Task: estimate the r²SCAN+rVV10 result for the reaction HfCp(NMe2)3 → C11H22HfN3* + H* (by C-H scission; HfCp(NMe2)3 = (cyclopentadienyl)tris(dimethylamido)hafnium) at a full inhibitor layer of methanethiol (bound by MeSH → CH3S* + ½ H2; 8.1 per nm²) on W (110), bare (1.48 nm² of surface per supercell).
Answer: atoms-in-molecules (AIM) charge of the reacting W atom at the transition state 0.25 e, atoms-in-molecules (AIM) charge of the reacting C atom at the transition state 0.42 e and atoms-in-molecules (AIM) charge of the reacting H atom at the transition state -0.27 e